DFT-r2SCAN gives Fe35Ga2Al7Si26 in R-3 a shear modulus G of 161 GPa and an elastic modulus (E) of 399 GPa.
DFT-r2SCAN predicts that Na8Mg2In4SnGeTeSe4S11 in P1 has a shear modulus G of 12 GPa and an elastic modulus (E) of 31 GPa.